Computed values

We ran transition-state theory on HSE06-D3(BJ)//r2SCAN+rVV10 on the reaction O-[C4H12NSi]* + Hf(NMe2)4 → O-Hf(NMe2)3* + [C4H12NSi]NMe2 (Hf(NMe2)4 = tetrakis(dimethylamido)hafnium) at a full inhibitor layer of bis(dimethylamino)dimethylsilane (bound by SiMe2(NMe2)2 + H* → SiC4H12N* + C2H7N; 1.8 per nm²) on a-Al2O3 with a surface OH coverage of 7.2 per nm² (1.11 nm² periodic slab, gas held at 10 Pa) (remark: not checked against measurements; from a constrained structure, not a true saddle; one patch of a glass that a learned potential made; the slab has a lower form; with estimated vibrations) and found that its base-10 logarithm of the unimolecular rate constant from the adsorbed state in s⁻¹ at 250 °C is -13.6.

We ran transition-state theory on HSE06-D3(BJ)//r2SCAN+rVV10 on the reaction O-[C4H12NSi]* + Hf(MeCp)2Me(OMe) → O-Hf(MeCp)2(OMe)* + [C4H12NSi]Me (Hf(MeCp)2Me(OMe) = methoxo(methyl)bis(methylcyclopentadienyl)hafnium) at a full inhibitor layer of bis(dimethylamino)dimethylsilane (bound by SiMe2(NMe2)2 + H* → SiC4H12N* + C2H7N; 2.1 per nm²) on a-SiO2 with a surface OH coverage of 4.1 per nm² (1.45 nm² periodic slab, gas held at 10 Pa) (remark: not checked against measurements; a higher saddle may lie on the way; an unconfirmed saddle; one patch of a glass that a learned potential made; the slab has a lower form; with estimated vibrations) and found that its base-10 logarithm of the unimolecular rate constant from the adsorbed state in s⁻¹ at 250 °C is -16.2.

When the reaction [C6H17N2Si]* + Ru(EtCp)2 → EtCp* + [C6H17N2Si]Ru(EtCp)* (Ru(EtCp)2 = bis(ethylcyclopentadienyl)ruthenium) at a full inhibitor layer of bis(dimethylamino)dimethylsilane (bound by SiMe2(NMe2)2 → SiC6H17N2* + ½ H2; 0.7 per nm²) on clean Co(0001) (1.47 nm² periodic slab, gas held at 10 Pa) is calculated with transition-state theory on rev-vdW-DF2//r2SCAN+rVV10 (remark: not checked against measurements; from a constrained structure, not a true saddle; with estimated vibrations), the base-10 logarithm of the unimolecular rate constant from the adsorbed state in s⁻¹ at 250 °C is -6.4.

We ran transition-state theory on rev-vdW-DF2//r2SCAN+rVV10 on the reaction N-H* + Mo(NtBu)2(NMe2)2 → N-Mo(NtBu)2(NMe2)* + HNMe2 (Mo(NtBu)2(NMe2)2 = bis(tert-butylimido)bis(dimethylamido)molybdenum) at a full inhibitor layer of acetylacetone (enol) (bound by Hacac + NH2* → C5H7O2* + NH3; 3.4 per nm²) on amorphous Si3N4 with 4.3 NH2 and 4.3 NH per nm² (1.16 nm² cell, gas at 10 Pa) (remark: not checked against measurements; crowded by its periodic images; from a constrained structure, not a true saddle; its edge-sharing tetrahedra may be unusually reactive; one patch of a glass that a learned potential made; the slab has a lower form; with estimated vibrations) and found that its base-10 logarithm of the unimolecular rate constant from the adsorbed state in s⁻¹ at 250 °C is -61.9.

When the reaction O-[C3H9Si]* + Hf(NMe2)4 → O-Hf(NMe2)3* + [C3H9Si]NMe2 (Hf(NMe2)4 = tetrakis(dimethylamido)hafnium) at a full inhibitor layer of (dimethylamino)trimethylsilane (bound by SiMe3(NMe2) + H* → SiC3H9* + C2H7N; 2.7 per nm²), less one molecule per cell, on a-WO3 with 4.1 OH/nm² (W native oxide model) (1.46 nm² periodic slab, gas held at 10 Pa) is calculated with transition-state theory on optB88-vdW//r2SCAN+rVV10 (remark: not checked against measurements; from a constrained structure, not a true saddle; one patch of a glass that a learned potential made; the constraint may raise the top; with estimated vibrations), the base-10 logarithm of the unimolecular rate constant from the adsorbed state in s⁻¹ at 250 °C is -15.5.

When the reaction HfCp(OMe)3 → Hf(C5H5)(OMe)2* + OMe* (HfCp(OMe)3 = (cyclopentadienyl)trimethoxohafnium) on a-Ta2O5 with a surface OH coverage of 4.7 per nm² (1.27 nm² periodic slab, gas held at 10 Pa) is calculated with transition-state theory on optB88-vdW//r2SCAN+rVV10 (remark: r2SCAN+rVV10 missed its lab check on sticking probabilities; crowded by its periodic images; includes a rearrangement of the surface; one patch of a glass that a learned potential made; the saddle may be that of another motion; the slab has a lower form; with estimated vibrations), the base-10 logarithm of the unimolecular rate constant from the adsorbed state in s⁻¹ at 250 °C is 9.7.

We ran transition-state theory on rev-vdW-DF2//r2SCAN+rVV10 on the reaction [C4H10O3P]* + Mo(PhEt)2 → [C4H10O3P]Mo(PhEt)* + PhEt (Mo(PhEt)2 = bis(ethylbenzene)molybdenum) at a full inhibitor layer of butylphosphonic acid (bound by BuPO3H2 → PC4H10O3* + ½ H2; 5.4 per nm²), less one molecule per cell, on clean W(110) (1.48 nm² periodic slab, gas held at 10 Pa) (remark: not checked against measurements; from a constrained structure, not a true saddle; the reference layer relaxed to a lower form; with estimated vibrations) and found that its base-10 logarithm of the unimolecular rate constant from the adsorbed state in s⁻¹ at 250 °C is -20.5.

We ran transition-state theory on optB88-vdW//r2SCAN+rVV10 on the reaction PH2(tBu) → PH(tBu)* + H* (PH2(tBu) = (tert-butyl)phosphine) on a-HfO2 with a surface OH coverage of 6.7 per nm² (1.19 nm² periodic slab, gas held at 10 Pa) (remark: r2SCAN+rVV10 missed its lab check on sticking probabilities; from a constrained structure, not a true saddle; one patch of a glass that a learned potential made; with estimated vibrations) and found that its base-10 logarithm of the unimolecular rate constant from the adsorbed state in s⁻¹ at 250 °C is -6.8.

We ran transition-state theory on rev-vdW-DF2//r2SCAN+rVV10 on the reaction MoCl5 → MoCl4* + Cl* at a full inhibitor layer of butylphosphonic acid (bound by BuPO3H2 → PC4H10O3* + ½ H2; 5.9 per nm²) on clean Mo(110) (1.54 nm² periodic slab, gas held at 10 Pa) (remark: not checked against measurements; each molecule is taken to wait as the bound ion; from a constrained structure, not a true saddle; the adsorbed precursor is ionized, so this holds only at about one per cell; with estimated vibrations) and found that its base-10 logarithm of the unimolecular rate constant from the adsorbed state in s⁻¹ at 400 °C is -47.5.

When the reaction [C2H3O2]* + Mo(cht)(CO)3 → [C2H3O2]Mo(cht)(CO)2* + CO (Mo(cht)(CO)3 = tricarbonyl(cycloheptatriene)molybdenum) at a full inhibitor layer of acetic acid (bound by AcOH → C2H3O2* + ½ H2; 5.6 per nm²) on clean TiN(100) (1.78 nm² periodic slab, gas held at 10 Pa) is calculated with transition-state theory on optB88-vdW//r2SCAN+rVV10 (remark: not checked against measurements; from a constrained structure, not a true saddle; with estimated vibrations), the base-10 logarithm of the unimolecular rate constant from the adsorbed state in s⁻¹ at 250 °C is -32.2.

When the reaction Ta(NtBu)(NMe2)3 → Ta(NtBu)(NMe2)2* + NMe2* (Ta(NtBu)(NMe2)3 = (tert-butylimido)tris(dimethylamido)tantalum) at a full inhibitor layer of aniline (bound by aniline → C6H6N* + ½ H2; 1.9 per nm²) on clean Ru(0001) (1.57 nm² periodic slab, gas held at 10 Pa) is calculated with transition-state theory on rev-vdW-DF2//r2SCAN+rVV10 (remark: not checked against measurements; from a constrained structure, not a true saddle; with estimated vibrations), the base-10 logarithm of the unimolecular rate constant from the adsorbed state in s⁻¹ at 250 °C is -3.5.

When the reaction MoCl5 → MoCl4* + Cl* at a full inhibitor layer of acetic acid (bound by AcOH → C2H3O2* + ½ H2; 7.2 per nm²), less one molecule per cell, on clean Pt(111) (1.67 nm² periodic slab, gas held at 10 Pa) is calculated with transition-state theory on optB88-vdW//r2SCAN+rVV10 (remark: not checked against measurements; each molecule is taken to wait as the bound ion; the adsorbed precursor is ionized, so this holds only at about one per cell; the inhibitors move aside, over an unknown barrier; with estimated vibrations), the base-10 logarithm of the unimolecular rate constant from the adsorbed state in s⁻¹ at 400 °C is -0.6.